DFT results

Compound  Space group  Case  Method  Remark  Result
In2AlAsSb2  Pm  neutral antimony on the indium site (Sb_In) (site 4 of 4), 24-atom supercell, elemental reference states  BEEF-vdW  doubtful: it includes the strain energy of another functional's geometry  E_f 1.3 eV
WOF3  Cmcm  free-standing 2D crystal, 1 layer thick  HSEsol  -  DOS near EF (about ±0.2 eV) 0.466 states/eV per atom
CdZnTe2 (cadmium zinc telluride)  I-42d  -  GGA-PBEsol  -  crystal density 5.818 g/cm3; average nearest-neighbor distance ⟨dNN⟩ 2.677 Å; unit cell dimension a 6.295 Å; c-axis lattice parameter 12.47 Å; mean interatomic distance between cadmium and its 4 nearest neighbouring atoms 2.807 Å
MnFe4PtNi4 intermetallic  P4mm  (110) surface, 5.4-Å-thick slab  GGA-PBEsol  -  work function Φ 4.8 eV